Simulation summary

optB86b-vdW on r2SCAN geometries predicts that Rh interstitial migration in tantalum nitride (P-62m) (remark: not checked against measurements; may not be converged with the cell's size) has a solution energy at the highest saddle (against bulk Rh) of 9.46 eV.

r2SCAN gives one N atom captured by the Al monovacancy in Al1 C1 Ta2 (P63/mmc) (N coordination: 3 Al + 2 Ta) a shortest N-Al distance of 1.93 Å, a shortest N-Ta distance of 2.11 Å, a distance of N from the nearest ideal Al site (an occupied one) of 1.78 Å and a distance of N from the nearest vacated Al site of 3.6 Å.

r2SCAN on r2SCAN+rVV10 geometries gives a C atom (in C6H18N3Sn; bonded to 3 H and N; one of 6 alike) of reacted Sn(NMe2)4 (split into C6H18N3Sn (on Al) and C2H6N (on Al)) on bare Al(111) (coverage 0.91 per nm²) (remark: other products may be lower) a Bader charge of C (ground state) of 0.30 e, a Bader charge of C (with the core hole, counting its charge) of -0.80 e, an adsorbate's gain of Bader electrons with the core hole (which overstates the charge transfer) of 0.58 and a range of the initial-state C 1s shifts over the like atoms (highest less lowest) of 0.29 eV.

r2SCAN predicts that an O atom (bonded to 2 Ga and 1 Zn; 2.94 Å from the defect) at an O vacancy holding two H (charge +2; as one H on metal and a hydroxyl; the missing O was bonded to 2 Ga and 1 Zn; nearest metals Ga at 1.8 Å, Ga at 1.9 Å, Zn at 3.2 Å, Ga at 3.4 Å and Ga at 3.5 Å) in amorphous gallium-zinc oxide (2:1 Ga:Zn) (remark: such values missed their lab check; a learned potential made the glass) has a quadrupole coupling C_Q of ¹⁷O of 5.47 MHz and a field-gradient asymmetry η of 0.72.

r2SCAN+rVV10 predicts that the fluorinated (111) surface of bixbyite Y2O3 with 3.1 bridging F atoms per nm², following adsorption of 1.0 HF per nm² (1.94 nm^2 surface supercell) has a mean Bader charge before the modification (surface Y bonded to 1 F of the added atoms) of 2.22 e, a mean Bader charge after the modification (surface Y bonded to 1 F of the added atoms) of 2.25 e, a mean length of the intact back bonds to F, O before the modification (surface Y bonded to 1 F of the added atoms) of 2.269 Å and a mean length of the intact back bonds to F, O after the modification (surface Y bonded to 1 F of the added atoms) of 2.309 Å.

RPBE//rev-vdW-DF2 gives the reaction Ir(C2H4)* → Ir* + C2H4* on Ir(111) precovered with 5.8 N per nm² (1.03 nm² cell) (remark: the surface itself rearranges; only an estimate, as no saddle converged) an activation barrier from the adsorbed reactant of 2.33 eV and a reverse activation barrier from the separately adsorbed products of 1.30 eV.

r2SCAN+rVV10 gives a single N atom adsorbed on Zn(0001) a distance to the nearest Zn atom (at the easiest hop's saddle) of 1.84 Å, a height above the clean surface's outermost atom (at the easiest hop's saddle) of 1.19 Å, a Bader charge (at the easiest hop's saddle) of -1.35 e and a magnitude of its Hirshfeld spin moment (at the easiest hop's saddle) of 0.00 μB.

r2SCAN gives an O atom (bonded to 2 In and 2 Ga; 3.88 Å from the defect) at two interstitial H from a split H2 (charge 0; as one H on metal and a hydroxyl; the metals nearest to either H are In at 1.9 Å, In at 2.4 Å, Ga at 2.4 Å, In at 2.5 Å and In at 2.9 Å) in amorphous indium-gallium oxide (3:1 In:Ga) (remark: not checked against measurements; a learned potential made the glass; with the core hole its sign may differ) an initial-state O 1s binding-energy shift (relative to its element's mean in the defect-free film) of 0.39 eV and an initial-state O 1s binding-energy shift (relative to the same atom without the defect) of -0.09 eV.

PBEsol on r2SCAN+rVV10 geometries predicts that a free-standing Hf0.5Zr0.5O2 slab (parent phase: monoclinic P21/c, orientation: (111), cation layers: 5) (alternating Hf/Zr layers, 1 × (3 O → 2 N) substitution per face per 49 Å² cell) (remark: not checked against measurements) has a magnitude of the difference between its faces' vacuum levels of 0.04 eV.

DD-PBE0 on HSE06 geometries gives an oxygen divacancy (Vac_O–Vac_O) in zircon-type ZrSiO4 (charge -1, spin 1/2, about C2 symmetry, nucleus: O with 1 Si at 1.63 Å and 2 Zr at 2.14 to 2.27 Å, 4.03 Å from the atom with the most spin, mean of 2 alike) (remark: this charge is never the stable one) an isotropic ¹⁷O hyperfine coupling a of -1.99 MHz, an axial ¹⁷O hyperfine coupling b (A∥ = a + 2b) of -0.35 MHz and a net spin on the atom (in its Voronoi cell) of 0.004 electrons.

r2SCAN+rVV10 predicts that the reaction O-GeI3* + H → O-GeI2* + HI (ligand's removal by a hydrogen atom; following O-H* + GeI4 → O-GeI3* + HI; the grafted Ge is bonded to one O of the surface) on α-cristobalite SiO2(101) with 4.9 single silanols per nm² (1.63 nm² cell) has a change in the cell's outward dipole (after the step, with any gaseous product gone, from the surface before the step) of -0.10 e Å.

r2SCAN-D4//ωB97X-D3(BJ) predicts that the protonolysis reaction MoOClI3(g) + HI(g) → MoOI4(g) + HCl(g) (remark: the same calculation in ωB97M-V missed its lab check on activation energies; part of the path wasn't followed, so the barrier may be higher) has an activation enthalpy at 298 K (from separated reactants, singlet path) of 29.4 kJ/mol.

PBEsol ΔSCF on r2SCAN+rVV10 geometries gives a surface W atom (bonded to 10 W, and to Cl and Ti of the adsorbate; level with the adsorbate-free surface's top heavy atom; one of 4 alike) beside intact adsorbed TiCl4 on adsorbate-free W (110) facet (surface coverage 0.88 nm⁻²) (remark: its lab check passed, but had no case like this; at best metastable, as a reacted form is lower) a core-level W 4f7/2 binding energy (from the Fermi level, calibrated to one measured line) of 31.23 eV and a core-level W 4f7/2 binding-energy shift (relative to the substrate's own line) of -0.16 eV.

rev-vdW-DF2//r2SCAN+rVV10 gives the reaction Cr(acac)2* + F* + Sn(acac)2(g) → Cr(acac)3* + SnF(acac)(g) at a top Cr atom (originally bonded to 5 F) on CrF3(01-12) surface at its five-coordinated site (1.27 nm^2 surface supercell) (remark: not checked against measurements; a state may be metastable; crowded by its periodic images; its electronic state is in doubt) a reaction energy of the ligand's uptake of 1.38 eV.

HSE06 on r2SCAN geometries predicts that an In atom (bonded to 6 O; 2.61 Å from the defect) at interstitial H (charge +1; as a hydroxyl; nearest metals Ga at 2.5 Å, In at 2.6 Å, In at 2.6 Å, In at 2.9 Å and In at 3.1 Å) in In-Ga-Zn oxide (amorphous, 5:1:3 metal atomic ratio) (remark: such values missed their lab check, which had only other elements; a learned potential made the glass) has a quadrupole coupling C_Q of ¹¹⁵In of 123 MHz.

RPBE//rev-vdW-DF2 predicts that the surface reaction Hf(NH2)F_ads → HfF_ads + NH2_ads at the Hf/N-terminated (100) surface of HfN has an activation barrier from the adsorbed reactant of 1.53 eV.

HSE06 ΔSCF on r2SCAN+rVV10 geometries gives a surface O atom (bonded to 2 Ta, and to Hf of the adsorbate; 1.9 Å below the adsorbate-free surface's top heavy atom) beside the adsorbed product of the step O-H* + O-Hf(NEtMe)3* → (O)2Hf(NEtMe)2* + HNEtMe (earlier: Hf(NEtMe)4 binds at O-H and loses NEtMe as HNEtMe) on amorphous Ta2O5 with 4.7 OH groups/nm² (surface coverage 0.79 nm⁻²) (remark: its lab check passed, but had no case like this; one small patch, and a learned potential made the glass; the surface is metastable, as it has a lower form; the product may have lower forms) a core-level O 1s binding energy (from the vacuum level of the adsorbate-free surface, calibrated to one measured line) of 535.19 eV and a core-level O 1s binding-energy shift (relative to the substrate's own line) of -0.12 eV.

r2SCAN predicts that an O atom (bonded to 2 Ga and 1 Zn; 3.67 Å from the defect) at interstitial H (charge -1; as H on metal; nearest metals Ga at 1.6 Å, Ga at 2.3 Å, Ga at 2.8 Å, Ga at 2.9 Å and Zn at 3.0 Å) in amorphous gallium-zinc oxide (5:1 Ga:Zn) (remark: not checked against measurements; a learned potential made the glass; usually not the lowest form at this charge; without the cell's charged background, about 0.2 eV higher per unit of positive charge; with the core hole its sign may differ) has an initial-state O 1s binding-energy shift (relative to its element's mean in the defect-free film) of -0.04 eV and an initial-state O 1s binding-energy shift (relative to the same atom without the defect) of -0.02 eV.

DD-PBE0 on HSE06 geometries gives the Cl–Ta complex (Cl_O–Ta_Zr) in monoclinic zirconia (P21/c) (charge -1, spin 1/2, on the O site with 3 Zr at a mean 2.09 Å, about C1 symmetry, nucleus: O with 3 Zr at 2.04 to 2.15 Å, 3.44 Å from the atom with the most spin) (remark: this charge is never the stable one) an isotropic ¹⁷O hyperfine coupling a of -4.66 MHz, an axial ¹⁷O hyperfine coupling b (A∥ = a + 2b) of -1.92 MHz and a net spin on the atom (in its Voronoi cell) of 0.023 electrons.

r2SCAN gives lithium niobate (R3c) (structure type LiNbO3, compressive load ∥ [0001], other σ_ij = 0) (remark: past the first instability in r2SCAN) a transverse strain (perpendicular to the load and to [2-1-10], at 16% compressive strain) of 4.5 %.

rev-vdW-DF2//r2SCAN+rVV10 predicts that the reaction O-H* + Ta(NtBu)(NEt2)3 → O-Ta(NtBu)(NEt2)2* + HNEt2 (first ligand exchange) on amorphous HfO2 with 6.7 OH/nm² (periodic surface cell, 1.19 nm²) (remark: not checked against measurements; one patch of a glass that a learned potential made; other bonds change too) has a reaction energy (from the separated reactants to the separated products) of -1.60 eV, a reaction energy (from the separated reactants to the adsorbed products, before desorption) of -2.12 eV and a desorption energy of the gaseous product of 0.53 eV.

PBEsol + Kubo-Greenwood gives randomly distributed substitutional Ta on Rh sites in rhodium (Fm-3m) (2.9 defects per 100 lattice sites, static lattice, directionally averaged) a residual resistivity of 7.8 μΩ cm and a residual resistivity per defect concentration of 2.7 μΩ cm per % of sites.

rev-vdW-DF2 gives an antiparallel bilayer of GaSe-type AlSe on PtSe2 in AbC CbbC stacking (anion positions in capital letters, lowest plane first, strained to remove the lattice mismatch) (remark: not checked against measurements; sensitive to the choice of valence shells) an energy relative to AbC AccA stacking of 79.21 meV per unit cell and an interlayer spacing between the facing atomic planes of 3.800 Å.

RPBE predicts that RuAl (CsCl prototype), Σ3 (111)[1-10] symmetric tilt grain boundary, Zr on Ru site (one solute per 0.62 nm² of boundary area) (remark: not checked against measurements; the fracture surfaces are metastable) has a Rice-Wang change in the work of separation per solute atom (negative if embrittling) (solute at its most stable site on either fracture surface) of -1.47 eV.